H-transfer step from adsorbed CCCCHO to the Ru(10-11) surface, CCCCHO* → CCCCO* + H* | RPBE//rev-vdW-DF2 (remark: not checked against measurements) | reaction energy for separately adsorbed reactants and products: 0.07 eV